Q: What does transition-state theory on ωB97M-V//r2SCAN+rVV10 give for the reaction Hf-O-H* + SiCl4 → Hf-O-SiCl3* + HCl (next cycle's ligand exchange; following O-H* + HfCl4 → O-HfCl3* + HCl and then O-HfCl3* + H2O → O-HfCl2(OH)* + HCl and then O-HfCl2(OH)* + H2O → O-HfCl(OH)2* + HCl and then O-HfCl(OH)2* + H2O → O-Hf(OH)3* + HCl; the grafted Hf is bonded to one O and one OH of the surface) on α-cristobalite SiO2(101) surface with a single-silanol density of 4.9 nm⁻² (1.63 nm² simulation cell) (remark: r2SCAN+rVV10 missed its lab check on barriers; this method's largest rise lies between other states)?
A: The decadic logarithm of the rate per available site in 1/s, from the gas phase over the barrier, at 1 Torr and 100 °C is 3.0, the decadic logarithm of the rate per available site in 1/s, from the gas phase over the barrier, at 1 Torr and 200 °C is 2.5, the decadic logarithm of the rate per available site in 1/s, from the gas phase over the barrier, at 1 Torr and 300 °C is 2.2 and the decadic logarithm of the rate per available site in 1/s, from the gas phase over the barrier, at 1 Torr and 400 °C is 2.1.